{"formula": "LiAg2LaCl6", "sg": "R3", "xc": "r2SCAN+rVV10 shifted to the HSE06 gap", "energy at which direct absorption first reaches 1 per micrometre [eV]": 4.70, "calculated excess of the optical onset over the energy gap [eV]": 0.35, "energy at which direct absorption first reaches 10 per micrometre [eV]": 5.35, "α_dir(589 nm) [per μm]": 0.00, "theoretical maximum power conversion efficiency of a 0.5 μm thick solar cell from direct absorption [%]": 0.0}
{"formula": "C₁₄H₁₂O₈Zn₂", "sg": "I4₁/a", "xc": "r2SCAN+rVV10 shifted to the HSE06 gap", "energy at which direct absorption first reaches 1 per micrometre [eV]": 6.18, "calculated excess of the optical onset over the energy gap [eV]": 0.13, "energy at which direct absorption first reaches 10 per micrometre [eV]": 6.55, "α_dir(589 nm) [per μm]": 0.00, "theoretical maximum power conversion efficiency of a 0.5 μm thick solar cell from direct absorption [%]": 0.0}
{"formula": "C₄H₅ON₂Br", "sg": "P1̄", "xc": "r2SCAN+rVV10 shifted to the HSE06 gap", "energy at which direct absorption first reaches 1 per micrometre [eV]": 5.14, "calculated excess of the optical onset over the energy gap [eV]": 0.08, "energy at which direct absorption first reaches 10 per micrometre [eV]": 5.29, "α_dir(589 nm) [per μm]": 0.00, "theoretical maximum power conversion efficiency of a 0.5 μm thick solar cell from direct absorption [%]": 0.0}
{"formula": "CsHg₅Cl₁₁", "sg": "C2/m", "xc": "r2SCAN+rVV10 shifted to the HSE06 gap", "energy at which direct absorption first reaches 1 per micrometre [eV]": 4.32, "calculated excess of the optical onset over the energy gap [eV]": 0.40, "energy at which direct absorption first reaches 10 per micrometre [eV]": 4.98, "α_dir(589 nm) [per μm]": 0.00, "theoretical maximum power conversion efficiency of a 0.5 μm thick solar cell from direct absorption [%]": 0.0}
{"formula": "BaPb₂GeCl₈", "sg": "P2/m", "xc": "r2SCAN shifted to the HSE06 gap + SOC", "energy at which direct absorption first reaches 1 per micrometre [eV]": 3.96, "calculated excess of the optical onset over the energy gap [eV]": 0.18, "energy at which direct absorption first reaches 10 per micrometre [eV]": 4.37, "α_dir(589 nm) [per μm]": 0.00, "theoretical maximum power conversion efficiency of a 0.5 μm thick solar cell from direct absorption [%]": 0.1}
{"formula": "Rb₅SbO₄Cl₂", "sg": "Amm2", "xc": "r2SCAN+rVV10 shifted to the HSE06 gap", "energy at which direct absorption first reaches 1 per micrometre [eV]": 4.96, "calculated excess of the optical onset over the energy gap [eV]": 0.38, "energy at which direct absorption first reaches 10 per micrometre [eV]": 5.39, "α_dir(589 nm) [per μm]": 0.00, "theoretical maximum power conversion efficiency of a 0.5 μm thick solar cell from direct absorption [%]": 0.0}
{"formula": "CdNi₂TeO₆", "sg": "R3", "xc": "r2SCAN+U shifted to the HSE06 gap", "energy at which direct absorption first reaches 1 per micrometre [eV]": 3.58, "calculated excess of the optical onset over the energy gap [eV]": 0.68, "energy at which direct absorption first reaches 10 per micrometre [eV]": 4.42, "α_dir(589 nm) [per μm]": 0.00, "theoretical maximum power conversion efficiency of a 0.5 μm thick solar cell from direct absorption [%]": 1.7}
{"formula": "CaTi(SO₄)₃", "sg": "R3c", "xc": "r2SCAN shifted to the HSE06 gap", "energy at which direct absorption first reaches 1 per micrometre [eV]": 4.07, "calculated excess of the optical onset over the energy gap [eV]": 0.04, "energy at which direct absorption first reaches 10 per micrometre [eV]": 4.28, "α_dir(589 nm) [per μm]": 0.00, "theoretical maximum power conversion efficiency of a 0.5 μm thick solar cell from direct absorption [%]": 0.0}
{"formula": "C₄H₆N₈O₄", "sg": "Fdd2", "xc": "r2SCAN+rVV10 shifted to the HSE06 gap", "energy at which direct absorption first reaches 1 per micrometre [eV]": 4.58, "calculated excess of the optical onset over the energy gap [eV]": 0.05, "energy at which direct absorption first reaches 10 per micrometre [eV]": 4.61, "α_dir(589 nm) [per μm]": 0.00, "theoretical maximum power conversion efficiency of a 0.5 μm thick solar cell from direct absorption [%]": 0.0}
{"formula": "RbSn₂Br₅", "sg": "I4/mcm", "xc": "r2SCAN+rVV10 shifted to the HSE06 gap", "energy at which direct absorption first reaches 1 per micrometre [eV]": 3.26, "calculated excess of the optical onset over the energy gap [eV]": 0.24, "energy at which direct absorption first reaches 10 per micrometre [eV]": 3.42, "α_dir(589 nm) [per μm]": 0.00, "theoretical maximum power conversion efficiency of a 0.5 μm thick solar cell from direct absorption [%]": 2.3}
{"formula": "Cs₂K₂B₁₀O₁₇", "sg": "C2/c", "xc": "r2SCAN shifted to the HSE06 gap", "energy at which direct absorption first reaches 1 per micrometre [eV]": 7.32, "calculated excess of the optical onset over the energy gap [eV]": 0.97, "energy at which direct absorption first reaches 10 per micrometre [eV]": 8.32, "α_dir(589 nm) [per μm]": 0.00, "theoretical maximum power conversion efficiency of a 0.5 μm thick solar cell from direct absorption [%]": 0.0}
{"formula": "C₃₇H₂₈O₄", "sg": "I4̄", "xc": "r2SCAN+rVV10 shifted to the HSE06 gap", "energy at which direct absorption first reaches 1 per micrometre [eV]": 4.32, "calculated excess of the optical onset over the energy gap [eV]": 0.03, "energy at which direct absorption first reaches 10 per micrometre [eV]": 4.36, "α_dir(589 nm) [per μm]": 0.00, "theoretical maximum power conversion efficiency of a 0.5 μm thick solar cell from direct absorption [%]": 0.0}
{"formula": "AgZr₂F₁₁", "sg": "Ibam", "xc": "r2SCAN shifted to the HSE06 gap", "energy at which direct absorption first reaches 1 per micrometre [eV]": 2.87, "calculated excess of the optical onset over the energy gap [eV]": 0.06, "energy at which direct absorption first reaches 10 per micrometre [eV]": 4.00, "α_dir(589 nm) [per μm]": 0.00, "theoretical maximum power conversion efficiency of a 0.5 μm thick solar cell from direct absorption [%]": 5.2}
{"formula": "Ba₃LuB₉O₁₈", "sg": "P6₃/m", "xc": "r2SCAN shifted to the HSE06 gap", "energy at which direct absorption first reaches 1 per micrometre [eV]": 7.56, "calculated excess of the optical onset over the energy gap [eV]": 0.42, "energy at which direct absorption first reaches 10 per micrometre [eV]": 8.30, "α_dir(589 nm) [per μm]": 0.00, "theoretical maximum power conversion efficiency of a 0.5 μm thick solar cell from direct absorption [%]": 0.0}
{"formula": "Fr₂KPdF₆", "sg": "I4/mmm", "xc": "r2SCAN shifted to the HSE06 gap", "energy at which direct absorption first reaches 1 per micrometre [eV]": 3.45, "calculated excess of the optical onset over the energy gap [eV]": 0.53, "energy at which direct absorption first reaches 10 per micrometre [eV]": 5.95, "α_dir(589 nm) [per μm]": 0.00, "theoretical maximum power conversion efficiency of a 0.5 μm thick solar cell from direct absorption [%]": 0.9}
{"formula": "FrRb2At3", "sg": "P-3m1", "xc": "r2SCAN+rVV10 shifted to the HSE06 gap", "energy at which direct absorption first reaches 1 per micrometre [eV]": 3.88, "calculated excess of the optical onset over the energy gap [eV]": 0.03, "energy at which direct absorption first reaches 10 per micrometre [eV]": 4.80, "α_dir(589 nm) [per μm]": 0.00, "theoretical maximum power conversion efficiency of a 0.5 μm thick solar cell from direct absorption [%]": 0.1}